| crystal | space group | system | theory | remark | result |
|---|---|---|---|---|---|
| ordered PtGe₀.₅Si₀.₅ | Pm, no. 6 | aluminum at the silicon position (AlSi) (next to 2 Ge and 6 Pt), with 12.5% aluminum | PBEsol | - | N(E) within ~0.4 eV of E_F 0.255 states/eV per atom |
| MnFe₂Co₆Si₃ | I4/mmm, no. 139 | neutral antisite iron on the silicon sublattice (FeSi) (site 1 of 2), periodic cell with 24 atoms | PBE | doubtful | N(E) within ~0.4 eV of E_F 0.557 states/eV per atom; near-E_F spin polarization -20.50 % |
| CrMnSb₂ | Pnnm, no. 58 | - | r2SCAN | - | N(E) within ~0.4 eV of E_F 0.415 states/eV per atom; maximum spin magnetic moment on a single atom 3.554 μ_B |
| Re7B3 | P63mc | - | PBEsol | - | N(E) within ~0.4 eV of E_F 0.507 states/eV per atom |
| Cr23C6-type Ni₂₃B₆ | - | - | PBE | doubtful | N(E) within ~0.4 eV of E_F 1.069 states/eV per atom; near-E_F spin polarization -17.21 % |
| rammelsbergite (NiAs2) | Pnnm | Mn substituting for Ni, 25% Mn | LDA | - | N(E) within ~0.4 eV of E_F 0.347 states/eV per atom |
| RuCo5Al6 | P4/mmm | Ir substituting for Co (site 1 of 3), 1 in 10 | revPBE | - | N(E) within ~0.4 eV of E_F 0.374 states/eV per atom |
| IrPt3Si4 | Pm | Ga substituting for Pt (site 2 of 3), 16.7% Ga | r2SCAN | - | N(E) within ~0.4 eV of E_F 0.230 states/eV per atom |
| HfN | P6₃/mmc, no. 194 | neutral nitrogen monovacancy (VN), periodic cell with 36 atoms | SCAN | - | N(E) within ~0.4 eV of E_F 0.246 states/eV per atom |
| L12 AlCu₃ | - | - | r2SCAN | doubtful | N(E) within ~0.4 eV of E_F 0.290 states/eV per atom |
| MgAg | R3̄m, no. 166 | neutral carbon interstitial (Cᵢ), periodic cell with 32 atoms | PBE | - | N(E) within ~0.4 eV of E_F 0.302 states/eV per atom |
| Ge2Ti2Te5 | P-3m1 | - | LDA+SOC | - | N(E) within ~0.4 eV of E_F 0.675 states/eV per atom |
| rutile-type RuO₂ | - | - | revPBE | - | N(E) within ~0.4 eV of E_F 0.619 states/eV per atom |
| CaAl2Si2 | P-3m1 | under +1% of biaxial strain in the (0001) plane | PBE | - | N(E) within ~0.4 eV of E_F 0.146 states/eV per atom |
| CaZn₂Sb₂ | P3̄m1, no. 164 | - | PBE | - | N(E) within ~0.4 eV of E_F 0.065 states/eV per atom |
| FeAl₂B₆ | C2/m, no. 12 | - | optB88-vdW | - | N(E) within ~0.4 eV of E_F 0.261 states/eV per atom; near-E_F spin polarization -16.70 %; maximum spin magnetic moment on a single atom 1.861 μ_B |
| Nb₂W₂CN₃ | Pm, no. 6 | molybdenum at the tungsten position (MoW) (next to 2 C and 4 N), substituted fraction x = 1/6 | PBEsol | - | N(E) within ~0.4 eV of E_F 0.224 states/eV per atom |
| rocksalt InP | - | - | PBE | doubtful | N(E) within ~0.4 eV of E_F 0.485 states/eV per atom |
| HfTaN₂ | P6̄m2, no. 187 | carbon at the nitrogen position (CN), substituted fraction x = 1/18 | PBE | - | N(E) within ~0.4 eV of E_F 0.327 states/eV per atom |
| Si₄C₃Ge | Pm, no. 6 | gallium at the silicon position (GaSi) (next to 4 C), substituted fraction x = 1/16 | r2SCAN | - | N(E) within ~0.4 eV of E_F 0.051 states/eV per atom |
| TaGeSi | P3₂12, no. 153 | aluminum at the silicon position (AlSi), with 16.7% aluminum | PBE | - | N(E) within ~0.4 eV of E_F 0.295 states/eV per atom |
| Si₆C₃SnGe₂ | Cm, no. 8 | - | r2SCAN | - | N(E) within ~0.4 eV of E_F 0.059 states/eV per atom; max. Γ phonon freq. (computed cell) 731.3 cm-1; ΔH_mix relative to Si₂CSn (R3m) and Si₂CGe (R3m) -3.764 meV atom⁻¹ |
| Ac₃In | P6₃/mmc, no. 194 | hafnium at the actinium position (HfAc), substituted fraction x = 1/18 | PBEsol | - | N(E) within ~0.4 eV of E_F 1.139 states/eV per atom |
| HfPtSi2 | Pmn21 | As substituting for Si (next to 3 Hf, 4 Pt and 3 Si), 1 in 16 | PBEsol | - | N(E) within ~0.4 eV of E_F 0.355 states/eV per atom |
| SrHg2Si2 | Imm2 | under -1.2% of biaxial strain in the (001) plane (on the ordered crystal's own axes) | PBE+D4 | - | N(E) within ~0.4 eV of E_F 0.300 states/eV per atom |
| Ti₃MoSi₄ | Pmmm, no. 47 | neutral antisite molybdenum on the titanium sublattice (MoTi) (site 3 of 3), 32-atom supercell, -1.5% in-plane biaxial strain, (010)-oriented in the ordered crystal's frame | PBE | - | N(E) within ~0.4 eV of E_F 0.625 states/eV per atom |
| YPd₃N₂I₂ | Cc, no. 9 | tellurium at the iodine position (TeI) (3-fold site), substituted fraction x = 1/8 | r²SCAN+rVV10 | - | N(E) within ~0.4 eV of E_F 0.375 states/eV per atom |
| RuIr₂NiAl₄ | Pmmm, no. 47 | - | PBEsol | - | N(E) within ~0.4 eV of E_F 0.250 states/eV per atom; modulus of rigidity (Hill average) 122.4 GPa; VRH Young's modulus 310.0 GPa; max. Γ phonon freq. (computed cell) 447.9 cm-1; VRH Poisson's ratio 0.266; polycrystalline longitudinal elastic wave velocity v_l 6.055 km s⁻¹ |
| NbWCN | P3m1, no. 156 | molybdenum at the tungsten position (MoW), substituted fraction x = 1/9 | r2SCAN | - | N(E) within ~0.4 eV of E_F 0.250 states/eV per atom |
| Hf5ZrAl2N2 | Cm | neutral Zr-on-Hf antisite (site 3 of 5), 30-atom cell | PBEsol | - | N(E) within ~0.4 eV of E_F 0.509 states/eV per atom |
| VMo3N4 | P-3m1 | - | PBE | - | N(E) within ~0.4 eV of E_F 0.419 states/eV per atom |
| TaSi₄C₅ | P3m1, no. 156 | phosphorus at the carbon position (PC) (site 3 of 5), substituted fraction x = 1/20 | GFN1-xTB (tight binding) | - | N(E) within ~0.4 eV of E_F 0.234 states/eV per atom |